At the HSE06 on r2SCAN geometries level, an O atom (bonded to 1 In, 1 Ga and 1 Zn; 3.44 Å from the defect) at an O vacancy (charge +2; the missing O was bonded to 3 In and 1 Zn; nearest metals In at 1.8 Å, Zn at 2.2 Å, In at 2.4 Å, In at 2.6 Å and Zn at 3.3 Å) in amorphous InGaZnO4 cooled from the melt at 270 K/ps (remark: such values missed their lab check; a learned potential made the glass; includes a lasting rearrangement of the glass) shows a quadrupole coupling C_Q of ¹⁷O of 5.35 MHz. At the r2SCAN level, Ru3ScC in Pm-3m (cell and coordinates from the r²SCAN meta-GGA) shows a mean Fermi velocity of 5.05 ×10⁵ m/s.